Simulation summary

formula, system, functional, remark, zero-point energy correction to the barrier [eV], preexponential factor A at 300 °C [s⁻¹]
inward diffusion of N at the Si-terminated TaSi2(10-12) surface, "1.0 N atoms/nm², from its most stable site up to 2.15 Å deep to that 2.15 to 4.3 Å deep", rev-vdW-DF2, "not checked against measurements; rough, as the saddle is mainly a motion of other atoms; the saddle leads to a state with a displaced host atom", -0.04, 9e+12
outward S diffusion at Al-terminated θ-CuAl2(001), "1.4 S atoms/nm², from its most stable site 2.15 to 5 Å deep to that on the surface", rev-vdW-DF2, "not checked against measurements; rough, as the saddle is mainly a motion of other atoms", -0.02, 8.3e+12